Tl2Ge2O7 (space group Imma), (013) surface by r2SCAN meta-GGA (remark: may be polar) → surface formation energy 1.07 J/m2
CoRu7 (space group #187), (20-21) surface plane by r2SCAN meta-GGA → surface formation energy 2.99 J/m2
NbV2W7 (space group #10), (100) surface plane by r2SCAN meta-GGA → surface formation energy 3.61 J/m2
Ti3P (space group #82), (231) surface plane by r2SCAN meta-GGA → surface formation energy 2.22 J/m2
BeGa2SnP4 (space group #82), (102) surface plane by r2SCAN meta-GGA → surface formation energy 0.96 J/m2
Ti5Ga2N (space group #139), (001) surface plane by r2SCAN meta-GGA → surface formation energy 1.77 J/m2
BaCuSi2BS7 (space group P31), (01-12) surface by r2SCAN meta-GGA (remark: may be polar) → surface formation energy 0.46 J/m2
Ta2N3F (space group #2), (1-11) surface plane by r2SCAN meta-GGA → surface formation energy 1.16 J/m2
Ti5Ru6Bi2 (space group #139), (001) surface plane by r2SCAN meta-GGA → surface formation energy 0.07 J/m2
PaNi2OsBe2 (space group #65), (010) surface plane, non-spin-polarized by r2SCAN meta-GGA → surface formation energy 2.47 J/m2
Zr3P (space group #63), (130) surface plane by r2SCAN meta-GGA → surface formation energy 1.75 J/m2
Zr2Ta2GaB6 (space group #187), (10-14) surface plane by r2SCAN meta-GGA → surface formation energy 2.67 J/m2
Hf2Ta4N3 (space group #136), (110) surface plane by r2SCAN meta-GGA → surface formation energy 2.51 J/m2
MgTi3N (space group #221), (111) surface plane by r2SCAN meta-GGA → surface formation energy 2.16 J/m2
YMgIr (space group #189), (11-21) surface plane by r2SCAN meta-GGA → surface formation energy 1.24 J/m2
InSn2ON3 (space group #166), (0001) surface plane by r2SCAN meta-GGA → surface formation energy 1.61 J/m2
HoCoNi2Be2 (space group Cmmm), (021) surface by r2SCAN meta-GGA → surface formation energy 2.26 J/m2
HfTi3O (space group #221), (310) surface plane by DFT (PBEsol) → surface formation energy 2.11 J/m2
CsK2YNb2O8 (space group #156), (01-12) surface plane by r2SCAN meta-GGA (remark: perhaps lowered by a distortion) → surface formation energy 0.59 J/m2
HoNi4Al (space group #65), (221) surface plane, non-spin-polarized by r2SCAN meta-GGA → surface formation energy 2.04 J/m2
ErIr2Pt (space group #123), (112) surface plane by DFT (PBEsol) → surface formation energy 2.24 J/m2
TmNi2RuBe2 (space group #65), (041) surface plane, non-spin-polarized by DFT-LDA → surface formation energy 2.57 J/m2
ScRh4Si2 (space group #62), (001) surface plane, another termination by r2SCAN meta-GGA → surface formation energy 2.04 J/m2
Y3NiRh2Al3 (space group #189), (21-30) surface plane, non-spin-polarized by DFT (PBEsol) → surface formation energy 1.59 J/m2